* zinc-blende GaAs (F-43m), As on Ga's site next to O on As's site, charge 0, spin 1/2, about C3v symmetry, nucleus: As with 4 Ga at 2.45 to 2.48 Å, 8.31 Å from the atom with the most spin, mean of 6 alike: DD-PBE0 on HSE06 geometries (remark: this charge is never the stable one; the cell is far too small for this state; the isotropic part lacks core polarization) isotropic ⁷⁵As hyperfine coupling a 60.9 MHz, axial ⁷⁵As hyperfine coupling b (A∥ = a + 2b) 2.45 MHz